NiSi (Pnma), C-O pair (C off-centre on a vacant Ni site and O off-centre on a vacant Ni site), MnP type structure, 96-site supercell by DFT-r2SCAN (remark: the two sharing one site, which wasn't tried, may be lower) -> C-O distance (in the most stable configuration found) 2.54 Å
RuAl (Pm3̄m), pair of carbon and oxygen interstitials, CsCl-type structure, 108-site supercell by DFT-r2SCAN -> C-O distance (in the most stable configuration found) 4.21 Å